r²SCAN gives interstitial O solute at the asymmetric 52.2° Σ75 (3 -4 0)/(2 -11 10) boundary in fcc Cu (number 50 of 96 candidate sites, most stable first, ranked by a machine-learned force field, solute areal density 1.04 nm⁻²) a minimum O-Cu distance of 1.93 Å, a Bader-analysis charge state of the oxygen solute (negative = electrons gained) of -1.12 e and an oxygen solute atomic volume from Voronoi tessellation of 9.2 Å^3.